Calculations on ClF3 on the clean bixbyite In2O3(111) surface (coverage 0.56 per nm², intact) with r2SCAN+rVV10 (remark: partly dissociated, with a bond stretched by over 18%; at best metastable, as a reacted form is lower in r2SCAN+rVV10) yield a substrate deformation energy E_def,sub of 0.53 eV, an E_def(adsorbate) of 1.07 eV, an interaction energy between the distorted adsorbate and distorted surface of -3.35 eV, a nonlocal vdW term of the adsorption energy of -0.25 eV, a ZPE change on adsorption of 0.02 eV and a highest-frequency harmonic mode of the adsorbate of 598 cm^-1.
With r2SCAN+rVV10, we obtain for SiH(NMe2)3 adsorbed on chlorinated monoclinic HfO2(-111), with 2.3 terminal Cl and 6.9 bridging Cl per nm² (coverage 0.76 per nm², intact) a substrate deformation energy E_def,sub of 0.02 eV, an E_def(adsorbate) of 0.04 eV, an interaction energy between the distorted adsorbate and distorted surface of -0.71 eV and a nonlocal vdW term of the adsorption energy of -0.51 eV.
Calculations on GaMe3 adsorbed on amorphous SiO2 with 4.1 Si-CH3 per nm² (coverage 0.69 per nm², intact) with r2SCAN+rVV10 (remark: one small patch, and a learned potential made the glass; at best metastable, as a reacted form is lower in r2SCAN+rVV10) yield a substrate deformation energy E_def,sub of 0.03 eV, an E_def(adsorbate) of 0.08 eV, an interaction energy between the distorted adsorbate and distorted surface of -0.71 eV and a nonlocal vdW term of the adsorption energy of -0.29 eV.
With r2SCAN+rVV10, we obtain for CF3CH2OH adsorbed on the hydroxylated (0001) surface of α-Al2O3, with 15.3 bridging OH groups per nm² (coverage 0.73 per nm², intact) a substrate deformation energy E_def,sub of 0.08 eV, an E_def(adsorbate) of 0.06 eV, an interaction energy between the distorted adsorbate and distorted surface of -1.04 eV and a nonlocal vdW term of the adsorption energy of -0.24 eV.
Calculations on GaEt3 adsorbed on bare Co(0001) (coverage 1.19 per nm², intact) with r2SCAN+rVV10 (remark: at best metastable, as a reacted form is lower in r2SCAN+rVV10) yield a substrate deformation energy E_def,sub of 0.19 eV, an E_def(adsorbate) of 0.76 eV, an interaction energy between the distorted adsorbate and distorted surface of -2.54 eV and a nonlocal vdW term of the adsorption energy of -0.81 eV.
With r2SCAN+rVV10, we obtain for CoCp(CO)2 adsorbed on β-Si3N4(0001) with 6.0 OH and 6.0 NH per nm² (coverage 0.67 per nm², intact) (remark: the surface is metastable, as it has a lower form) a substrate deformation energy E_def,sub of 0.16 eV, an E_def(adsorbate) of 0.01 eV, an interaction energy between the distorted adsorbate and distorted surface of -0.83 eV and a nonlocal vdW term of the adsorption energy of -0.39 eV.
Calculations on EtI adsorbed on Si(100)-(2×1), with one H on each dimer atom (coverage 0.85 per nm², intact) with r2SCAN+rVV10 yield a substrate deformation energy E_def,sub of 0.01 eV, an E_def(adsorbate) of 0.00 eV, an interaction energy between the distorted adsorbate and distorted surface of -0.31 eV and a nonlocal vdW term of the adsorption energy of -0.23 eV.
Calculations on NMe3 adsorbed on TiN(111), with a full layer of O in the places of the next N, and H on one O in three (coverage 1.08 per nm², intact) with r2SCAN+rVV10 (remark: an idealized termination) yield a substrate deformation energy E_def,sub of 1.53 eV, an E_def(adsorbate) of 0.09 eV, an interaction energy between the distorted adsorbate and distorted surface of -2.76 eV and a nonlocal vdW term of the adsorption energy of -0.35 eV.
Calculations on HfCl4 on the mono-H-terminated diamond(100)-(2×1) surface, one H per dimer atom (coverage 0.99 per nm², intact) with r2SCAN+rVV10 yield a substrate deformation energy E_def,sub of 0.00 eV, an E_def(adsorbate) of 0.00 eV, an interaction energy between the distorted adsorbate and distorted surface of -0.38 eV, a nonlocal vdW term of the adsorption energy of -0.32 eV, a ZPE change on adsorption of 0.01 eV and a highest-frequency harmonic mode of the adsorbate of 399 cm^-1.
With r2SCAN+rVV10, we obtain for TaCl5 adsorption on Ge(100)-2×1 with a single Cl on each atom of every dimer (coverage 0.78 per nm², intact) a substrate deformation energy E_def,sub of 0.23 eV, an E_def(adsorbate) of 0.22 eV, an interaction energy between the distorted adsorbate and distorted surface of -0.86 eV, a nonlocal vdW term of the adsorption energy of -0.47 eV, a ZPE change on adsorption of 0.02 eV and a highest-frequency harmonic mode of the adsorbate of 416 cm^-1.
With r2SCAN+rVV10, we obtain for NH2 adsorbed on the bare (111) facet of Ir (coverage 0.98 per nm², intact) a substrate deformation energy E_def,sub of 0.21 eV, an E_def(adsorbate) of 0.04 eV, an interaction energy between the distorted adsorbate and distorted surface of -3.21 eV, a nonlocal vdW term of the adsorption energy of -0.19 eV, a ZPE change on adsorption of 0.22 eV and a highest-frequency harmonic mode of the adsorbate of 3535 cm^-1.
With r2SCAN+rVV10, we obtain for AlEt2Cl adsorbed on bare Cu(111) (coverage 1.14 per nm², intact) a substrate deformation energy E_def,sub of 0.04 eV, an E_def(adsorbate) of 0.77 eV, an interaction energy between the distorted adsorbate and distorted surface of -2.36 eV and a nonlocal vdW term of the adsorption energy of -0.63 eV.
With r2SCAN+rVV10, we obtain for HCl on the clean bixbyite Y2O3(111) surface (coverage 0.52 per nm², intact) (remark: at best metastable, as a reacted form is lower in r2SCAN+rVV10) a substrate deformation energy E_def,sub of 0.02 eV, an E_def(adsorbate) of 0.00 eV, an interaction energy between the distorted adsorbate and distorted surface of -0.46 eV, a nonlocal vdW term of the adsorption energy of -0.14 eV, a ZPE change on adsorption of 0.04 eV and a highest-frequency harmonic mode of the adsorbate of 2889 cm^-1.
With r2SCAN+rVV10, we obtain for BCl3 adsorbed on the clean C54 TiSi2(001) surface (coverage 0.64 per nm², intact) (remark: the thin slab distorts; the surface is metastable, as it has a lower form) a substrate deformation energy E_def,sub of 0.28 eV, an E_def(adsorbate) of 1.86 eV, an interaction energy between the distorted adsorbate and distorted surface of -4.61 eV, a nonlocal vdW term of the adsorption energy of -0.41 eV, a ZPE change on adsorption of 0.00 eV and a highest-frequency harmonic mode of the adsorbate of 744 cm^-1.
With r2SCAN+rVV10, we obtain for W(CO)6 adsorbed on fluorinated monoclinic ZrO2(-111), with 18.0 F per nm² (coverage 0.75 per nm², intact) (remark: the surface is metastable, as it has a lower form; a bond of the surface opens) a substrate deformation energy E_def,sub of 0.29 eV, an E_def(adsorbate) of 0.07 eV, an interaction energy between the distorted adsorbate and distorted surface of -1.05 eV and a nonlocal vdW term of the adsorption energy of -0.45 eV.
Calculations on MoCl5 adsorbed on bare Mo(110) (coverage 0.89 per nm², intact) with r2SCAN+rVV10 (remark: at best metastable, as a reacted form is lower in r2SCAN+rVV10) yield a substrate deformation energy E_def,sub of 0.27 eV, an E_def(adsorbate) of 2.97 eV, an interaction energy between the distorted adsorbate and distorted surface of -10.02 eV, a nonlocal vdW term of the adsorption energy of -0.87 eV, a ZPE change on adsorption of 0.01 eV and a highest-frequency harmonic mode of the adsorbate of 328 cm^-1.
Calculations on BuSH adsorbed on bare NiSi(010), in the setting Pnma, whose b is the shortest axis (coverage 0.89 per nm², intact) with r2SCAN+rVV10 (remark: the thin slab distorts; the surface is metastable, as it has a lower form; at best metastable, as a reacted form is lower in r2SCAN+rVV10) yield a substrate deformation energy E_def,sub of 0.16 eV, an E_def(adsorbate) of 0.05 eV, an interaction energy between the distorted adsorbate and distorted surface of -1.56 eV and a nonlocal vdW term of the adsorption energy of -0.45 eV.
With r2SCAN+rVV10, we obtain for HF adsorbed on bare anatase TiO2(101) (coverage 0.86 per nm², intact) a substrate deformation energy E_def,sub of 0.20 eV, an E_def(adsorbate) of 0.03 eV, an interaction energy between the distorted adsorbate and distorted surface of -0.93 eV, a nonlocal vdW term of the adsorption energy of -0.10 eV, a ZPE change on adsorption of 0.08 eV and a highest-frequency harmonic mode of the adsorbate of 3401 cm^-1.
With r2SCAN+rVV10, we obtain for atomic F adsorbed on GaN(10-10), with one OH on each top Ga and one H on each top N (coverage 1.01 per nm²) (remark: a bond of the surface opens) a substrate deformation energy E_def,sub of 3.11 eV, an interaction energy between the distorted adsorbate and distorted surface of -5.10 eV, a nonlocal vdW term of the adsorption energy of -0.09 eV, a ZPE change on adsorption of 0.06 eV and a highest-frequency harmonic mode of the adsorbate of 540 cm^-1.
With r2SCAN+rVV10, we obtain for SiMe4 adsorbed on Si0.5Ge0.5(100)-(2×1), with one H on each dimer atom (coverage 0.82 per nm², intact) (remark: one random arrangement of the alloy) a substrate deformation energy E_def,sub of 0.00 eV, an E_def(adsorbate) of 0.00 eV, an interaction energy between the distorted adsorbate and distorted surface of -0.30 eV and a nonlocal vdW term of the adsorption energy of -0.25 eV.
With r2SCAN+rVV10, we obtain for BF3 on unpassivated Cu2O(111) (coverage 0.81 per nm², intact) a substrate deformation energy E_def,sub of 0.54 eV, an E_def(adsorbate) of 1.95 eV, an interaction energy between the distorted adsorbate and distorted surface of -3.82 eV, a nonlocal vdW term of the adsorption energy of -0.21 eV, a ZPE change on adsorption of 0.02 eV and a highest-frequency harmonic mode of the adsorbate of 1254 cm^-1.